Task: estimate the DFT (r2SCAN) result for Sc6PtGa2 [Immm].
Answer: volume 20.7 Å³/atom